First-principles data

| compound | symmetry | system | method | remark | result | measured |
|---|---|---|---|---|---|---|
| Cu2LaSrO6 | P4/mmm | - | r2SCAN | - | net spin moment 0.00 μB per atom | - |
| Ba2SrSnSe4 | P2/m | - | r²SCAN+rVV10 | - | ΔH_f -1.87 eV atom⁻¹ | - |
| Be3Ni2Hf | Cmmm | ISPIN = 1 | r2SCAN | - | D_calc 8.25 g/cm3; E_coh per atom 4.92 eV atom⁻¹; DOS at the Fermi level 0.51 per eV per atom | - |
| BiZrSr | I4/mmm | ISPIN = 1 | r2SCAN | - | atomic volume 31.0 Å3/atom | - |
| SrO2 | I4/mmm | - | r2SCAN | - | D_calc 4.76 g/cm3; E_coh per atom 4.58 eV atom⁻¹ | density 4.71 g/cm³ (tetragonal, X-ray density) |
| VHfSi | I4/mmm | - | r2SCAN | - | ΔH_f -0.76 eV atom⁻¹ | - |
| Co3Y2 | Cmce | - | PBE | - | D_calc 6.69 g/cm3; energy relative to the most stable decomposition products -6 meV atom⁻¹; E_coh per atom 4.89 eV atom⁻¹; DOS at the Fermi level 0.83 per eV per atom | - |
| VSrLiO4 | P2_1 | - | r²SCAN+rVV10 | - | ΔH_f -2.88 eV atom⁻¹ | - |
| TaTiO4 | C2/m | - | r²SCAN+rVV10 | - | atomic volume 11.2 Å3/atom | - |
| PdNiLiF6 | P4_2nm | - | r2SCAN | - | atomic volume 11.2 Å3/atom | - |
| La2SeS2 | P-3m1 | compare: structure | RPBE | - | volume calculated with the RPBE functional 29.15 Å3/atom; E_form (GGA-RPBE) -2.093 eV atom⁻¹ | - |
| MoI3 | R-3 | - | r²SCAN+rVV10 | - | maximum atomic magnetic moment μ_max 2.30 Bohr magnetons; saturation magnetisation μ_0M_s 0.00 T; E(lowest non-FM order) − E(FM) -9 meV per magnetic atom | - |
| PtNa2H6 | I4/mmm | - | r2SCAN | - | net spin moment 0.00 μB per atom | - |
| BaO4H2 | C2/c | - | r2SCAN | - | D_calc 4.36 g/cm3; energy relative to the most stable decomposition products 214 meV atom⁻¹; E_coh per atom 3.76 eV atom⁻¹ | BaO4H2 (phase not stated): density 4.19 g/cm³ (monoclinic, X-ray) |
| Bi2GaNaCs2 | Ibam | - | PBE | - | ΔH_f -0.39 eV atom⁻¹ | - |
| PdAg2Cl6 | R-3 | - | DD-r²SCANH with spin-orbit coupling | - | calculated band gap 1.93 eV | - |
| ZnPd2Zr | Fm-3m | - | PBE | - | ΔH_f -0.65 eV atom⁻¹ | - |
| Zn4Pt3Rh | P4/mmm | - | r2SCAN | - | ΔH_f -0.57 eV atom⁻¹ | - |
| SnMnO4 | P2/c | - | r2SCAN | - | ΔH_f -1.89 eV atom⁻¹ | - |
| PtGdSb | F-43m | - | r2SCAN | - | compression modulus 104 GPa | - |
| WMnO4 | F-43m | - | r²SCAN+U | - | calculated band gap 4.16 eV | - |
| Zn3YP3 | R3m | - | HSE06 | - | calculated band gap 0.74 eV | - |
| MnYbGe | Pnma | - | r2SCAN | - | net spin moment 0.00 μB per atom | - |
| Cr3FeLi3O8 | C2/m | - | r²SCAN+U | the magnetic order is undecided | net spin moment 0.00 μB per atom | - |